According to r2SCAN, the (11-20) surface of In5NP2Sb2 (R3m) (8.4 Å film) has a VBM depth below vacuum of 5.08 eV.

According to r2SCAN, neutral V_P in a sheet of ZrP2O6F2 (33-atom simulation cell) has a VBM depth below vacuum of 6.75 eV.